DFT results

Formula	Case	Functional	Remark	Result
hexagonal GaN	complex of Be at an interstitial site and a Cd substitutional on Ga, charge +1, C1 but nearly Cs symmetry, local vibrational mode: the 3rd highest of 7, in a phonon gap	PBEsol at r2SCAN's lattice	its lab check passed, but had no case like this	harmonic vibrational wavenumber 497 1/cm
Rh(111) (clean)	band of the rock of CH3 bonded to O (2 modes per cell) at the reacting site before the step OMe* + H* → MeOH (earlier: MeOH dissociates at a bond to H), slab model with a cell area of 1.0 nm²	rev-vdW-DF2	such values missed their lab check in r2SCAN+rVV10	intensity-weighted mean harmonic frequency 1115 1/cm